Computed values

[DFT-r2SCAN] Si in Ge(001) under −1.5% strain exposed to As at Δμ_As = −0.25 eV: surface free energy γs = 0.599 J m⁻², chemical-potential margin to the nearest phase boundary = 0.45 eV, ΔE_seg = 0.0093 eV
[r²SCAN+rVV10] Sr₂ZrO₄ in Cmce, No. 64: density = 5.13 g/cm3, formation energy with respect to competing phases = 24 meV atom⁻¹, energy of cohesion = 6.49 eV atom⁻¹